{"formula": "a-Al2O3 (7.2 OH/nm²)", "case": "C atom (in a molecule with no bond to the surface; bonded to 2 F and C; one of 2 alike) of intact adsorbed hexafluorobutadiene, 0.90 nm⁻² coverage", "xc": "PBEsol ΔSCF on r²SCAN+rVV10 geometries", "remark": "its lab check passed, but had no case like this; one small patch, and a learned potential made the glass; the surface is metastable, as it has a lower form", "core-level C 1s binding energy (from the vacuum level of the adsorbate-free surface, calibrated to one measured line) [eV]": 294.95}
{"formula": "adsorbate-free Ru(0001)", "case": "C atom (bonded to 3 H and C, and to Ru of the surface) of intact adsorbed W(NtBu)2(NMe2)2, 0.63 nm⁻² coverage", "xc": "RPBE ΔSCF on r²SCAN+rVV10 geometries", "remark": "its lab check passed, but had no case like this; partly dissociated, with a bond stretched by over 18%; at best metastable, as a reacted form is lower", "core-level C 1s binding energy (from the Fermi level, calibrated to one measured line) [eV]": 284.35}
{"formula": "bare monoclinic-phase HfO2 (001) substrate", "case": "C atom (bonded to 2 C and F) of intact adsorbed hexafluorobutadiene, 0.95 nm⁻² coverage", "xc": "HSE06 ΔSCF on r²SCAN+rVV10 geometries", "remark": "its lab check passed, but had no case like this; the surface is metastable, as it has a lower form; at best metastable, as a reacted form is lower; a bond of the surface opens", "core-level C 1s binding energy (from the vacuum level of the adsorbate-free surface, calibrated to one measured line) [eV]": 293.03}
{"formula": "amorphous SiO2 with 4.1 OH per nm²", "case": "C atom (in a molecule with no bond to the surface; bonded to 3 H and N) of intact adsorbed HNEtMe, coverage 0.69 per nm²", "xc": "HSE06 ΔSCF on r²SCAN+rVV10 geometries", "remark": "its lab check passed, but had no case like this; one small patch, and a learned potential made the glass; the surface is metastable, as it has a lower form; at best metastable, as a reacted form is lower", "core-level C 1s binding energy (from the vacuum level of the adsorbate-free surface, calibrated to one measured line) [eV]": 291.44}